Formula  Symmetry  Theory  Result
Sc4PS4  I4/m, tetragonal  r²SCAN  elastic modulus c16 -15.8 GPa
Bi5AgS8  F-43m, cubic  r2SCAN+rVV10  CBM effective mass 0.47 m0
Ga2Mg3La  Immm, orthorhombic  r²SCAN  closest Ga–Ga contact distance 2.50 Å; minimum Mg–Ga interatomic distance 2.72 Å; minimum La–Ga interatomic distance 3.24 Å
ZnYTlSe3  Cmcm, orthorhombic  r2SCAN+rVV10  volume 27 Å³/atom
AgNi8Ca3  R3m, rhombohedral  r²SCAN  magnetization 0.17 T; spin polarization at EF -40 %
MnLiCs2S4  Fddd, orthorhombic  r2SCAN+rVV10 shifted to the HSE06 gap  refractive index extrapolated to infinite wavelength 2.25; electronic dielectric constant 5.08; index of refraction at 589 nm 2.67; long-wavelength Δn 0.056; 589 nm birefringence 0.660; absorption threshold for vertical transitions at α = 1 μm⁻¹ 1.93 eV
TiRbP2O7  P21/c, monoclinic  r2SCAN+U  energy separation between the spin-up and spin-down valence band maxima 2.54 eV; E_CBM(opposite spin) − E_CBM 0.67 eV
Zn3Pt7  C2/m, monoclinic  r²SCAN  ρλ figure of merit along the worst transport axis 17.8 ×10⁻¹⁶ Ω m²
ordered In0.2Al0.8Sb  Imm2, orthorhombic  r2SCAN+rVV10  me* along c 0.31 m0; me*[100] 0.33 m0; electron effective mass along [010] 0.40 m0
Zr2B  Cmcm, orthorhombic  r²SCAN  number of electrons in occupied 4d states per Zr atom 3.0; normalized first moment of the occupied Zr 4d projected density of states about EF -1.49 eV; number of electrons in occupied 2p states per B atom 2.5; normalized first moment of the occupied B 2p projected density of states about EF -3.19 eV
Al5CoHf  P4/mmm, tetragonal  r²SCAN  volume 16 Å³/atom
Cs3NaOs2O9  P63/mmc  r²SCAN  magnetization M 0.0 μB/atom
KVO2(SO4)·H2O  P212121  r2SCAN shifted to the HSE06 gap  refractive index extrapolated to infinite wavelength 1.81; electronic dielectric constant 3.29; index of refraction at 589 nm 1.88; long-wavelength Δn 0.055; 589 nm birefringence 0.078; Abbe number 15
Sn4Mg2Sr3  C2/m, monoclinic  r²SCAN  mean imaginary dielectric constant ε₂ due to interband transitions at wavelengths of 800 to 2500 nm 9.5
ThRb2I4Br2  C2/m, monoclinic  HSE  calculated bandgap 4.0 eV
La5As4Se  Immm, orthorhombic  r2SCAN+rVV10  La 5d projected DOS at the Fermi level (states/eV per La atom) 0.35; La 4f projected DOS at the Fermi level (states/eV per La atom) 0.045; As 4s projected DOS at the Fermi level (states/eV per As atom) 0.001; As 4p projected DOS at the Fermi level (states/eV per As atom) 0.059; Se 4p projected DOS at the Fermi level (states/eV per Se atom) 0.030
ThNa2Rb2Te4  C2/m, monoclinic  r2SCAN+rVV10  calculated minimum direct band gap with spin-orbit coupling 1.70 eV
InAuNb6  Pm-3, cubic  r²SCAN  number of electrons in occupied 4d states per Nb atom 4.3; normalized first moment of the occupied Nb 4d projected density of states about EF -1.89 eV; number of electrons in occupied 5d states per Au atom 9.4; normalized first moment of the occupied Au 5d projected density of states about EF -5.65 eV; number of electrons in occupied 5s states per In atom 1.0; normalized first moment of the occupied In 5s projected density of states about EF -6.71 eV
Y4GePSe2  P2/m, monoclinic  r²SCAN  ρλ figure of merit along the worst transport axis 28.7 ×10⁻¹⁶ Ω m²
CuPt4PdCo2  P4mm, tetragonal  r²SCAN  calculated fundamental gap including spin–orbit effects 0.00 eV
Cs2RbRuCl6  Fm-3m  HSE  calculated Eg (direct) 2.21 eV
dinickel phosphide  Pnma, orthorhombic  r²SCAN  minimum Ni–P interatomic distance 2.16 Å
GaTl2Br3  Immm, orthorhombic  r2SCAN+rVV10  hull distance 106 meV per atom; cohesive energy Ec 2.79 eV atom⁻¹; calculated density 5.87 g/cc; spin-orbit-corrected formation energy per atom -0.706 eV atom⁻¹
ordered Ag2In2.5Ga0.5  C2/m, monoclinic  r²SCAN  number of electrons in occupied 4d states per Ag atom 9.8; normalized first moment of the occupied Ag 4d projected density of states about EF -5.22 eV; number of electrons in occupied 5s states per In atom 1.3; normalized first moment of the occupied In 5s projected density of states about EF -4.97 eV; number of electrons in occupied 5p states per In atom 2.0; normalized first moment of the occupied In 5p projected density of states about EF -3.48 eV
InAu5Mg6  Immm, orthorhombic  r²SCAN  ρλ figure of merit along the worst transport axis 12.3 ×10⁻¹⁶ Ω m²
SrIr2P2  P3221  r²SCAN  elastic modulus c11 202 GPa; elastic modulus c12 117 GPa; elastic modulus c13 98.4 GPa; elastic modulus c33 255 GPa; elastic modulus c44 75.3 GPa; elastic modulus c14 10.0 GPa
SrCaCdBiAs  Cmc21  r2SCAN+rVV10  mean atoms-in-molecules (AIM) basin volume for Sr 21.5 Å³; mean atoms-in-molecules (AIM) basin volume for Ca 14.6 Å³; mean atoms-in-molecules (AIM) basin volume for Cd 24.2 Å³; mean atoms-in-molecules (AIM) basin volume for Bi 48.9 Å³; mean atoms-in-molecules (AIM) basin volume for As 37.1 Å³
Os2U  Fd-3m, cubic  r²SCAN  number of electrons in occupied 6d states per U atom 2.9; normalized first moment of the occupied U 6d projected density of states about EF -3.24 eV; number of electrons in occupied 5f states per U atom 2.9; normalized first moment of the occupied U 5f projected density of states about EF -0.93 eV; number of electrons in occupied 5d states per Os atom 6.8; normalized first moment of the occupied Os 5d projected density of states about EF -3.15 eV
CuNiZr4  I422, tetragonal  r²SCAN  G 16.2 GPa; modulus of elasticity 46.6 GPa; negative ratio of transverse to axial strain 0.43; calculated density 7.23 g/cc; bulk modulus 116 GPa; universal elastic anisotropy (AU) 1.4
GaTiZr  P4/nmm, tetragonal  r²SCAN  average Bader charge of Zr 1.30 e; average Bader charge of Ti 0.64 e; average Bader charge of Ga -1.94 e
NpSrK2F8  Pmmm, orthorhombic  r²SCAN  hole effective density of states (Nv) at 300 K 1.1e+21 cm⁻³; energy offset ΔE to the next same-spin valence band 0.02 eV; energy separation between the spin-up and spin-down valence-band maxima 1.77 eV
Au6Pd2Hf  C2/m, monoclinic  r²SCAN  L* value 78; colour parameter a* 0.00; b* coordinate in CIELAB colour space 0.00; CIELAB chroma C* 0.00